crystal; symmetry; case; theory; remark; result
the reaction SiH2I* → SiH2* + I* on Si-terminated NbSi2(10-12); -; -; rev-vdW-DF2; "this method missed its lab check; a bond is so stretched that an adsorbate may be little more than its pieces; the saddle has no imaginary mode on a rigid slab"; activation barrier relative to the adsorbed reactant 0.00 eV
amorphous In-Ga oxide (In:Ga = 3:1); -; "O atom (neighbours In at 2.18 Å (which has 5 O), In at 2.20 Å (6 O), In at 2.22 Å (5 O), In at 2.40 Å (6 O); 2.4 Å from the defect) at an O vacancy holding one H (charge +1; as H on metal; the missing O was bonded to 4 In; nearest metals In at 2.0 Å, In at 2.4 Å, In at 2.5 Å, In at 2.6 Å and In at 3.2 Å)"; HSE06 ΔSCF on r2SCAN geometries; "not checked against measurements; a learned potential made the glass; without the cell's charged background, about 0.2 eV higher per unit of positive charge"; O 1s core-level binding energy shift relative to the O average in the defect-free film -0.11 eV
Ti–O bond cleavage in Ti(OH)2F-OTi(OH)3 (a cluster model of TiO2) by OH⁻ in aqueous solution; -; 3 further explicit waters, etchant at 1 mol/L, hydrolysis; ωB97M-V/SMD//B3LYP-D4; "this method missed its lab check; the change with temperature is unreliable; the metal has fewer neighbors than in many solids, so may react far more easily than its film; the metal may hold too few waters; ωB97M-V's barriers on metals are below measured ones; forms with a further bridge, which can be much lower, were left out"; "ΔG‡ at 80 °C (maximum rise in G from the reactants or any prior minimum) 41.4 kJ/mol; log10 of the per-bond transition state theory rate in s⁻¹ at 80 °C in 1 M etchant 6.7"
elementary step CH2CHCC* → CHCHCC* + H* at the Al/Co-terminated (110) surface of CoAl; -; -; harmonic transition-state theory on r2SCAN+rVV10//rev-vdW-DF2; "the same calculation in rev-vdW-DF2 missed its lab check on barriers; the slab's lower magnetic state isn't used"; "log10 of the forward rate constant in s⁻¹ at 200 °C 12.1; log10 of the forward rate constant in s⁻¹ at 300 °C 12.3; log10 of the forward rate constant in s⁻¹ at 400 °C 12.5; lg(k_rev/s⁻¹) at 300 °C, site-normalised, unit coverages 7.4"
gas-phase EI fragmentation pathway GaH3(PH3) + e⁻ → GaH2(PH3) + H⁺ + 2e⁻; -; -; B2GP-PLYP-D3(BJ)//ωB97X-D3(BJ); not checked against measurements; thermodynamic threshold (T = 0 K) 16.95 eV
SiH2I2* → SiHI2* + H* on Mo(321); -; -; r2SCAN+rVV10//rev-vdW-DF2; "the same calculation in rev-vdW-DF2 missed its lab check; it probably has a faster way to split; only an estimate, as no saddle converged; a reactant or product has no intact minimum"; E_TS − E(gas-phase reactant) -1.42 eV
a-Al2O3 slab with 7.2 surface OH per nm²; -; "reaction [CH3O3S]* + MoO2Cl2 → Cl* + [CH3O3S]MoO2Cl at a full inhibitor layer of methanesulfonic acid (bound by MeSO3H + OH* → CH3SO3* + H2O; 3.6 per nm²), less one molecule per cell,, 1.11 nm² cell"; rev-vdW-DF2//r2SCAN+rVV10; "not checked against measurements; one patch of a glass that a learned potential made; the slab has a lower form"; "ΔE_TS (vs. separated reactants) 0.61 eV; transition-state energy relative to the adsorbed state 1.66 eV; ΔE_r for forming the adsorbed products from the non-interacting reactants -0.58 eV; net reaction energy with reactants and products at infinite separation 0.69 eV"
monoclinic HfO2; -; Ba–Si complex (Ba_Hf–Si_Hf), charge -2, C1 symmetry, local vibrational mode: the highest of 2, mainly a stretch of O-Si; DFT (r2SCAN); its lab check passed, but had no case like this; "harmonic frequency 896 cm^-1; harmonic frequency with the defect's ²⁸Si replaced by ³⁰Si 893 cm^-1; harmonic vibrational frequency with ¹⁸O substituted for ¹⁶O at an O site 1.67 Å from the defect Si atom 859 cm^-1"
SiCl(CH3)3* → Si(CH3)3* + Cl* on Ru(0001); -; -; rev-vdW-DF2; this method missed its lab check; "activation barrier relative to the adsorbed reactant 0.54 eV; E_TS − E(gas-phase reactant) -0.16 eV"
pair of neutral Na and W atoms in vacuum; -; lowest electronic state found; scalar-relativistic r2SCAN; -; "energy of the next electron configuration found above the lowest at 1.5 Å separation 0.10 eV; energy of the next electron configuration found above the lowest at 1.6 Å separation 0.24 eV; energy of the next electron configuration found above the lowest at 1.8 Å separation 0.90 eV; energy of the next electron configuration found above the lowest at 2.4 Å separation 0.96 eV; energy of the next electron configuration found above the lowest at 2.6 Å separation 0.89 eV"
quartz (SiO2); P3221; As–vacancy complex (As_Si–V_O), net spin 0 μB at charge +1 and 1 μB at charge 0, in a metastable form at charge 0; HISS; "other motions may carry the capture; one vibration describes it poorly; from an extrapolated curve; such barriers missed their lab check, and real ones can be far lower"; nonradiative hole capture barrier in the Marcus approximation, charge state 0 before capture 0.37 eV
reaction of [Co(H2O)6]²⁺ with C3H4N2 in water to give [Co(C3H4N2)(H2O)5]²⁺ and H2O; -; ligand, in any protonation state: pyrazole; ωB97M-V/SMD//B3LYP-D4 with no outer waters; "this method missed its lab check; the method's mean absolute error on like measurements is 8.1 log units"; "common logarithm of the equilibrium binding constant at 25 °C 2.5; standard reaction free energy ΔG° at 25 °C -14.4 kJ/mol"
gaseous HfH(NMe2)2; -; name: bis(dimethylamido)hydridohafnium; ωB97M-V//ωB97X-D3(BJ); not checked against measurements; "IE_v 5.89 eV; adiabatic ionisation potential (AIP) 5.71 eV; electron affinity (adiabatic) 0.05 eV; VDE (anion) 0.23 eV"
Sc- and F-doped o-HfO2 (Pca2₁), Sc on 3.12% of cation sites and F on 1.56% of anion sites; -; stress-free, one quasi-random Hf31ScO63F cell, single domain, axis 1 the long one and 3 along the polarization as counted from fluorite; hybrid DFT (HSE06); not checked against measurements; "elastic modulus C11 379 GPa; elastic modulus C22 419 GPa; elastic modulus C33 413 GPa; elastic modulus C23 133 GPa; elastic modulus C13 106 GPa; elastic modulus C12 143 GPa"
Ge(100)-(2×1):H,OH (one of each per dimer, OH at the same end of every dimer in a row); -; "band of the skeletal bend at Hf bonded to three N and O (mixed with the torsion of CH3 bonded to N; skeletal bend at N bonded to two C and Hf; one mode per cell) at the reacting site after the step O-H* + Hf(NMe2)4 → O-Hf(NMe2)3* + HNMe2, 1.3 nm² cell"; DFT-PBEsol; the product may have lower forms; harmonic vibrational frequency 309 cm^-1
low-density amorphous InGaZnO4 (mass density 5.24 g/cm³) containing an O_i defect; -; at a site where it rests at charge 0 as a peroxide ion, with O bonded to In at 2.14 Å, In at 2.15 Å, and O bonded to Zn at 2.04 Å, In at 2.28 Å; DD-PBE0; "a learned potential made the glass; not checked against measurements, and a related check on crystals missed; a single hole may be bound too weakly; one site in one model; includes a lasting rearrangement of the glass"; "(−1/−2) defect level below the bottom of the conduction band 2.25 eV; (−1/−2) defect level above the top of the valence band 1.47 eV"
rhombohedral YOF; R-3m; interstitial C; DFT (r2SCAN); -; "net atomic charge of C from Bader analysis, defect charge state +4 2.28 e; net atomic charge of C from Bader analysis, defect charge state +2 1.00 e; net atomic charge of C from Bader analysis, defect charge state +1 0.39 e; net atomic charge of C from Bader analysis, defect charge state 0 -0.14 e"
CH3O* adlayer on Si-terminated ZrSi2(021) (cell axes c < a < b); -; 0.92 nm² cell; optB88-vdW//rev-vdW-DF2; not checked against measurements; "integral formation energy per adsorbate at 1.1 nm⁻² coverage, vs. CH4(g), H2O(g) and H2(g) -0.60 eV; integral formation energy per adsorbate at 3.3 nm⁻² coverage, vs. CH4(g), H2O(g) and H2(g) -0.47 eV"
adsorbate-free Ir(111); -; "C atom (in C5H5; bonded to H and 2 C, and to Ir of the surface; C-C 1.43 to 1.49 Å, C-surface Ir 2.18 Å; one of 4 alike) of the adsorbed product of the step RuCp2 → Ru(C5H5)* + C5H5*, coverage 0.98 per nm²"; PBEsol ΔSCF on r2SCAN+rVV10 geometries; "not checked against measurements; the product may have lower forms"; C 1s XPS chemical shift vs. C bonded to H, 2 C and Ru in RuCp2 vapor with the work function of the adsorbate-free surface added -0.15 eV
single O-for-Ti substitution 0.4 Å under the mixed Si–Ti termination of TiSi(210); -; axes b < c < a, O relaxes off the site; BEEF-vdW on rescaled rev-vdW-DF2 geometries; "the same calculation in rev-vdW-DF2 missed its lab check on pure metals; metastable, as the impurity lies over 1 eV lower away from the site"; "incorporation energy of O in place of Ti (vs. gaseous H2O less H2 for O, crystalline Ti for the removed atom) 1.86 eV; energy of the impurity at this site relative to the same kind of site 5.1 Å deep (negative means more stable here) -1.64 eV"
Pt(CH3)2(ads) → Pt(CH2)(CH3)(ads) + H(ads) on Si-terminated PtSi(011) (axes b < a < c); -; -; harmonic transition-state theory on optB88-vdW//rev-vdW-DF2; the same calculation in rev-vdW-DF2 missed its lab check on barriers; lg(k_rev/s⁻¹) at 300 °C, site-normalised, unit coverages -0.9
Si2H6(ads) → SiH3SiH2(ads) + H(ads) on Si-terminated IrSi(011) (axes b < a < c); -; -; harmonic transition-state theory on RPBE//rev-vdW-DF2; "an adsorbate has partly split; it probably has a faster way to split"; lg(k_rev/s⁻¹) at 300 °C, site-normalised, unit coverages -4.7
aq. Cl2 oxidation of Ge(SiH3)(OH)2-SiH3 (Ge-Si bond, SiGe cluster model); -; 3 further explicit waters, etchant at 1 mol/L, one-step oxidation; ωB97M-V/C-PCM//B3LYP-D4; "this method missed its lab check; ωB97M-V's barriers for Ge and SiGe are far above those from measured etch rates"; "ΔG‡ at 25 °C (maximum rise in G from the reactants or any prior minimum) 81.5 kJ/mol; log10 of the per-bond transition state theory rate in s⁻¹ at 25 °C in 1 M etchant -1.5"
the aqueous cleavage of the Si-N bond of Si(CH3)3-NHSiH3 (a cluster model of SiCN) by acid hydrolysis with H3O⁺; -; 3 further explicit waters, etchant at 1 mol/L, associative path; PBE0-D3(BJ)/SMD//B3LYP-D4; this method missed its lab check; "Gibbs free energy of association of the separated reactants into the reactant complex at 25 °C 1.5 kJ/mol; Gibbs free energy of the first transition state (Si-O bond formation) relative to the separated reactants at 25 °C 39.3 kJ/mol; Gibbs free energy of the intermediate (adduct) relative to the separated reactants at 25 °C 33.7 kJ/mol; relative free energy of the product complex (PC) at 25 °C, with the sum of the isolated reactants set to zero -30.3 kJ/mol"
gaseous HfCl4(NMe3)⁻; -; doublet, anion of: tetrachloro(trimethylamine)hafnium; ωB97X-D3(BJ); -; ZPVE 3.487 eV
Si(110) surface with each topmost Si atom bonded to one F atom; -; "etch step (*Si)SiF3 → *SiF + SiF2(g) (SiF2 leaving; once the site has reacted with 2 F2), 1.25 nm² cell"; r2SCAN+rVV10; may include the relief of strain in an etched pit; length of the newly formed Si–F bond in the product 1.62 Å
non-crystalline In–Ga–Zn oxide with [In]:[Ga]:[Zn] = 2:3:1; -; "In atom (bonded to 6 O; 2.42 Å from the defect) at an O vacancy holding two H (charge 0; as two H on metals; the missing O was bonded to 2 In, 1 Ga and 1 Zn; nearest metals In at 1.8 Å, Ga at 2.1 Å, Zn at 2.4 Å, In at 2.4 Å and In at 3.4 Å)"; HSE06 on r2SCAN geometries; "such values missed their lab check, which had only other elements; a learned potential made the glass"; C_Q (e²qQ/h) of ¹¹⁵In -302 MHz
beta-Ga2O3; C2/m; Fe–H complex (Fe_Ga–H_i), charge +1, at a 6-fold site of Ga, Cs symmetry, local vibrational mode: the highest of 3, mainly a stretch of O-H; DFT (r2SCAN); rough, as the stretch pulls hard on its neighbours; "harmonic frequency 2113 cm^-1; ω_harm (defect H → D) 1560 cm^-1; harmonic vibrational frequency with ¹⁸O substituted for ¹⁶O at an O site 1.06 Å from the defect H atom 2104 cm^-1"
amorphous Si3N4 with surface densities of 4.3 NH2 and 4.3 NH per nm²; -; "reaction N-H* + Ru(EtCp)2 → N-Ru(EtCp)* + EtCpH (Ru(EtCp)2 = bis(ethylcyclopentadienyl)ruthenium) at a full inhibitor layer of dichlorodimethylsilane (bound by SiMe2Cl2 + H* → SiC2H6Cl* + HCl; 2.6 per nm²), less one molecule per cell,, 1.16 nm² cell, gas at 10 Pa"; transition-state theory on r2SCAN+rVV10; "not checked against measurements; its edge-sharing tetrahedra may be unusually reactive; one patch of a glass that a learned potential made; the slab has a lower form; with estimated vibrations"; "base-10 logarithm of the per-site net rate in s⁻¹ at 150 °C, assuming no competing reactions -23.4; base-10 logarithm of the per-site net rate in s⁻¹ at 250 °C, assuming no competing reactions -19.2; base-10 logarithm of the per-site net rate in s⁻¹ at 350 °C, assuming no competing reactions -16.3"
the gas-phase dissociative ionization e⁻ + OsF4 → OsF3⁺ + F + 2 e⁻; -; -; B2GP-PLYP-D3(BJ)//ωB97X-D3(BJ); "not checked against measurements; a ground state's spin is unsure"; thermodynamic threshold (T = 0 K) 13.90 eV
clean tungsten (110) surface; -; "reaction HfCl4 → HfCl3* + Cl* at a full inhibitor layer of pyridine (bound by pyridine → C5H4N* + ½ H2; 4.7 per nm²), less one molecule per cell,, 1.48 nm² cell, gas at 10 Pa"; transition-state theory on optB88-vdW//r2SCAN+rVV10; "not checked against measurements; a higher saddle may lie on the way; the inhibitors move aside, over an unknown barrier; with estimated vibrations"; "k_B T² d ln k/dT for the reaction from the adsorbed state at 250 °C 1.57 eV; lg(k/s⁻¹) for the reaction starting from the adsorbed state, 250 °C -2.1; log10(k_rev/s⁻¹) at 250 °C 10.8; log10(r_fwd / s⁻¹) per site at 250 °C, reverse reaction neglected -2.1"
polar o-HfO2 (Pca2_1) with a cation sublattice that is 6.25% W and 3.12% vacant, the vacancies compensating the W; -; stress-free, one quasi-random Hf29W2O64 cell, uniform polarization reversal through the tetragonal structure; HSE06 on r2SCAN+rVV10 geometries; "not checked against measurements; the tetragonal structure is distorted"; ΔE_sw (switching barrier) 55.8 meV per formula unit